[AMSET without the carriers' screening of phonons (r2SCAN's bands fitted to HSE06's, with spin-orbit coupling)] SrGeSe2 in P21/c, temperature: 600, bands: hse06, carriers: electrons, doping: 19: Seebeck coefficient calculated with AMSET at 600 K and an electron concentration of 10¹⁹ cm⁻³ = -392 μV K⁻¹, AMSET power factor at 600 K and optimal electron doping = 8.8 μW/(cm K²), maximum n-type power factor along the best axis at 600 K (AMSET) = 13.8 μW/(cm K²), AMSET n-type PF_best/PF_worst at 600 K and the optimal doping for the best axis = 2.1, peak dimensionless figure of merit for electron carriers at 600 K with an assumed phonon thermal conductivity κph = 0.33
[r2SCAN] half-Heusler NbCoGe: formation enthalpy = -0.5 eV/atom
[HSE06+D3] Ga3SiCN3 in P3m1, no spin: calculated band gap = 3.0 eV
[G0W0 with the Bethe-Salpeter equation (from r2SCAN)] monoclinic SrMo2O4(AsO4)2 in P21/c: calculated optical energy gap from BSE on top of G0W0 = 3.30 eV, lowest zero-momentum exciton energy EX (G0W0/BSE) = 3.37 eV, calculated exciton binding energy Eb accounted for in the optical band gap = 1.98 eV